Simulation summary

formula, system, theory, remark, result
"dissociation of adsorbed SiHCl₃ into adsorbed SiCl₃ and H on the Ni-covered, Si-terminated NiSi₂(111) surface (15.6 Ni nm⁻²)", A = 1.15 nm², harmonic transition-state theory on rev-vdW-DF2, "this method missed its lab check on clean surfaces' barriers; only an estimate, as no saddle converged; may be too fast, as any rise to the separated fragments isn't counted; a reactant or product has no intact minimum", "log10 of the backward rate constant in s⁻¹ (300 °C, per site at unit coverages) 12.2"
Sc-doped polar orthorhombic HfO₂ (Pca2₁) with Sc on 12.5% of cation sites and charge-compensating vacancies on 3.12% of O sites, "(001) film under -2% biaxial strain, one quasirandom Hf₂₈Sc₄O₆₂ supercell, lowest of the unconstrained polarization-reversal paths found, 32 f.u. reversed", PBEsol, not checked against measurements; the path passes a structure below both polar states, switching barrier 23.5 meV per formula unit
"(Li, Y)-codoped w-ZnO with Li on 4.17% and Y on 4.17% of cation sites", "fully relaxed, one Zn₄₄Li₂Y₂O₄₈ SQS, uniform switching through the layered hexagonal (P6_3/mmc) structure", PBEsol, the same calculation in r2SCAN+rVV10 missed its lab check; real films switch at far lower fields, intrinsic coercive field from the path's steepest slope (forward) 15.4 MV/cm; intrinsic coercive field from the path's steepest slope (backward) 15.6 MV/cm
amorphous 3:1:1 indium-gallium-zinc oxide, "O vacancy holding one H (charge 0; as H on metal; the missing O was bonded to 1 In and 3 Zn; nearest metals Zn at 2.0 Å, Zn at 2.0 Å, In at 2.2 Å, Zn at 2.8 Å and In at 3.0 Å)", LAK on r2SCAN geometries, not checked against measurements; a learned potential made the glass; it may ionize in a larger cell; this form is never the stable one in HSE06, "standard deviation of the whole ESR pattern from In, Ga and H hyperfine splittings 320.6 mT; standard deviation of the whole ESR pattern from In, Ga and H hyperfine splittings (without the nucleus that adds most) 218.7 mT; participation ratio of the spin (as a share of a cell of about 170 atoms) 0.057"